DFT results

## tetragonal Ga2Ir3Zr [P4/mmm], P = 5 GPa
hybrid DFT (HSE06) results
electronic DOS in a window of about ±0.2 eV centered on the Fermi energy: 0.203 states/eV per atom
G_VRH: 111.6 GPa
E_VRH: 293.4 GPa
c13: 193.8 GPa
c33: 431.3 GPa
c44: 102.0 GPa

## rhombohedral Co3NiZr2 [R-3m], +0.75% (10-10) biaxial strain
optB88-vdW results
electronic DOS in a window of about ±0.2 eV centered on the Fermi energy: 1.258 states/eV per atom